B3PW91 gives MgGeP2O8 in C2/m a theoretical Eg of 5.74 eV.
PBEsol+DMFT predicts that CoTe in P6_3/mmc (at the lattice parameters of CrTe) has a theoretical Eg of 0.00 eV.
HISS gives CoRuVSi3 in R3m (biaxially strained by -2% in the (0001) plane) a theoretical Eg of 0.00 eV.
PBEsol predicts that Ta2H in I41/amd has a theoretical Eg of 0.00 eV.
r2SCAN+SOC predicts that IrRuMo3Nb3 in Pmm2 has a theoretical Eg of 0.00 eV.
SOGGA predicts that Cd2GeSiSb4 in I-4 has a theoretical Eg of 0.00 eV.
PBEsol+SOC gives Mo5Ta in Cmmm a theoretical Eg of 0.00 eV.
HSE06+D3(BJ) gives SbTeS2 in P1 (at the lattice parameters of AsTeS2) a theoretical Eg of 1.02 eV.